PBEsol+SOC predicts that DyNi2Pb (Fm-3m) has an average DOS within approximately ±0.2 eV of the Fermi level of 2.127 states/eV per atom, a maximum spin magnetic moment on a single atom of 4.618 μB and a maximum on-site orbital magnetic moment (absolute value) of 2.804 μB.